Formula; Space group; Case; Theory; Remark; Result
cobalt(III) chloride; R-3; -; rev-vdW-DF2; doubtful; harmonic mean of the directional hole effective masses 3.113 m0
LaCrAs2; R-3m; (11-20) surface, 8.0 Å film; WC; -; WF 3.49 eV
Ta5Sn; -; film, in (010) orientation,, about 14 Å thick ({110} on the underlying cubic axes), with V for the outermost Ta; r2SCAN meta-GGA; -; total magnetic moment per atom 0.61 Bohr magnetons per atom
Ti2CoGa3; P63/mmc; -; HSE06 hybrid DFT; doubtful: it includes the strain energy of another functional's geometry; heat of formation -0.46 eV per atom
orthorhombic perovskite CaVO3; -; (100)-oriented surface, 10.6 Å film; HSE06 hybrid DFT; doubtful; theoretical band gap 0.90 eV
Rh5Cu; C2/m; (010)-oriented surface, 5.6 Å film; DFT (PBEsol); -; average DOS within approximately ±0.2 eV of the Fermi level 1.830 states/eV per atom
TaNbInC; P-6m2; -; r2SCAN meta-GGA; -; "unit cell dimension a 3.168 angstrom; unit-cell parameter c 14.44 angstrom; density 10.61 g/cc; mean NN distance 2.393 angstrom; shortest interatomic distance 2.174 angstrom"
VAl4O7; Cmcm; neutral O vacancy (Vac_{O}) (site 3 of 3), 24-atom cell; HSE06 hybrid DFT; -; maximum host-atom displacement Δr_max 0.174 angstrom